DFT results

hexagonal GaN (P63mc) with Hf substituting for 6.25% of the Ga atoms (2.7×10²¹ cm⁻³), regularly spaced neutral dopants, constrained to the pristine r2SCAN cell, no SO coupling; HSE06 on r²SCAN geometries (remark: not checked against measurements); mean energy of the third-lowest Hf d level in the conduction band (above the valence band edge) 6.07 eV; bottom of the third-lowest Hf d level in the conduction band (above the valence band edge) 5.90 eV; top of the third-lowest Hf d level in the conduction band (above the valence band edge) 6.39 eV; filling of the third-lowest Hf d level in the conduction band 0.0 %; share on Hf of the third-lowest Hf d level in the conduction band 52 %